Computed values

| Formula | System | Functional | Remark | Result |
|---|---|---|---|---|
| m-HfO2(001) on a-SiO2 | Hf atom (bonded to 1 H at 2.06 Å and 7 O at 2.08 to 2.48 Å; bonded to the added H; 4.0 Å into the monoclinic HfO2 from the interface) at interstitial H (charge -1; 4.2 Å into the monoclinic HfO2 from the interface) in a stack | r2SCAN ΔSCF on HSE06 geometries | atoms' shifts narrowly missed their lab check; one small model of the interface; the frozen core made Hf's shifts 21% too large in test molecules | core-level Hf 4f binding-energy shift (relative to the mean line inside the monoclinic HfO2 without the defect) -0.25 eV |
| monoclinic HfO2 | H–La complex (H_i–La_Hf), charge -2, atom: Hf with 7 O at 1.98 to 2.33 Å and 1 H at 2.10 Å, 2.1 Å from the defect | PBEsol ΔSCF on r2SCAN geometries | such values missed their lab check, which had only other elements; the frozen core may make Hf's shifts 10 to 20% too large | core-level Hf 4f binding-energy shift (relative to the perfect crystal) -0.67 eV |
| amorphous Al2O3 capped with amorphous HfO2 | Hf atom (bonded to 5 O at 1.97 to 2.11 Å; 6.0 Å from the defect's centre; 0.8 Å into the amorphous HfO2 from the interface) at interstitial H (charge +1; 1.9 Å into the amorphous Al2O3 from the interface) in a stack | HSE06 ΔSCF | atoms' shifts narrowly missed their lab check; one small model of the interface; the frozen core made Hf's shifts 21% too large in test molecules | core-level Hf 4f binding-energy shift (relative to the same atom without the defect) 0.14 eV |